Simulation summary

compound, system, method, remark, "E_seg at the most stable segregation site, relative to a substitutional site in bulk TiN (negative if bound) [eV]"
O substituting for N at the Σ3 (111)[1-10] symmetric tilt grain boundary in rock-salt TiN, one solute atom per 0.70 nm², RPBE, not checked against measurements, -0.06